Calculated properties

an interstitial O2 molecule in amorphous In2O3, at a site beside a void where it rests at charge 0 as a triplet O2 molecule, with O bonded to In at 2.50 Å, and O bonded to no metal, Fermi level at the conduction band minimum, against O2 gas | HSE06 (relaxed in HSE06) (remark: a learned potential made the glass; not checked against measurements, and a related check on crystals missed; without dispersion; one site in one model; includes a lasting rearrangement of the glass) | E_f (q = -2) 0.03 eV
Ta(N(CH3)2) adsorbed on N-terminated ε-TaN(10-11) | optB88-vdW//rev-vdW-DF2 (remark: the same calculation in rev-vdW-DF2 missed its lab check) | formation energy taking Ta(s), CH₄(g), NH₃(g) and H₂(g) as the reference states 1.12 eV
substitutional F at the O site in a-InGaZnO with In:Ga:Zn = 1:1:2, at an O site with original Zn–O bonds of 1.97 and 2.07 Å and In–O bonds of 2.13 and 2.29 Å, EF at the CBM, referenced to ½F₂ and ½O₂ | HSE06 (remark: a learned potential made the glass; not checked against measurements; one site in one model) | E_f (q = +1) -0.90 eV
O_i near the interfaces of HfO₂ with a SiO₂ interlayer on Si(001), 0.6 Å into the Si from interface 1, the upper (001) face of Si against SiO2, bonded to 2 Si at charge 0, bonded to 2 Si at charge -2, Fermi level at the VBM of Si, against O2 molecules | HSE06 (remark: one site in one model; not converged with the cell's size; not checked against measurements) | E_f (q = 0) -4.43 eV